First-principles data

MgZnO2 (Pmc21) with W on 6.25% of the Zn sites (1.3×10²¹ cm⁻³), ordered alloy, periodic array of neutral dopants, at the undoped r2SCAN lattice, site symmetry 1, no spin-orbit coupling by r²SCAN (remark: not checked against measurements; another form is close in energy, and other methods may prefer it) -> mean energy of the second-lowest minority-spin W d level in the conduction band (above the valence band edge) 5.50 eV, bottom of the second-lowest minority-spin W d level in the conduction band (above the valence band edge) 5.28 eV, top of the second-lowest minority-spin W d level in the conduction band (above the valence band edge) 5.78 eV, filling of the second-lowest minority-spin W d level in the conduction band 0.0 %, share on W of the second-lowest minority-spin W d level in the conduction band 43 %